1. monoclinic hafnium oxide, F–C complex (Fᵢ–C_{O}), charge 0, spin 1/2, on the O site with 3 Hf at a mean 2.08 Å, about C1 symmetry, nucleus: F with 3 Hf at 2.17 to 2.45 Å and 1 O at 2.48 Å, part of the defect, 2.53 Å from the atom with the most spin: PBEsol on HSE06 geometries (remark: a lower, rearranged state exists) Voronoi spin population of the atom 0.031 electrons
2. diamond cubic Si in Fd-3m, Ag on Si's site, charge -2, spin 1/2, about C1 symmetry, nucleus: Si with 3 Si at 2.32 to 2.36 Å and 1 Ag at 2.44 Å, with the most spin: PBEsol on HSE06 geometries Voronoi spin population of the atom 0.174 electrons
3. 4H-SiC in P63mc, Mg on Si's site, 4H polytype, charge +1, spin 3/2, on the quasi-cubic site of Si, about C3v symmetry, nucleus: Si with 4 C at 1.86 to 1.88 Å, 1.86 Å from the atom with the most spin, mean of 6 alike: DD-PBE0 on HSE06 geometries Voronoi spin population of the atom 0.004 electrons
4. β-silicon nitride, vacancy–Si complex (V_{N}–Si_{N}), charge +1, spin 1/2, on the N site with 3 Si at a mean 1.73 Å and the N site with 3 Si at a mean 1.74 Å, about C1 symmetry, nucleus: Si with 3 N at 1.73 to 1.74 Å, 3.02 Å from the atom with the most spin: PBEsol on HSE06 geometries Voronoi spin population of the atom 0.188 electrons
5. α-quartz SiO2 in P3221, Fe on Si's site, charge -1, spin 5/2, about C2 symmetry, nucleus: Si with 4 O at 1.58 to 1.63 Å, 3.14 Å from the atom with the most spin, mean of 2 alike: PBEsol on HSE06 geometries Voronoi spin population of the atom 0.019 electrons